Simulation summary

formula  system  theory  remark  ¹⁷O QCC (C_Q) [MHz]
amorphous InGaZnO4 (a-InGaZnO4)  O atom (bonded to 2 Ga; to 1 In and 2 Ga without the defect; 1.56 Å from the defect) at interstitial H (charge -1; as a hydroxyl; nearest metals Ga at 2.4 Å, Ga at 2.5 Å, Ga at 2.7 Å, In at 2.8 Å and Ga at 2.9 Å)  LAK on r2SCAN geometries  such values missed their lab check; a learned potential made the glass; it may ionize in a larger cell; metals trap two of the electrons, and in HSE06 such forms are almost never as stable as charge +1  -3.45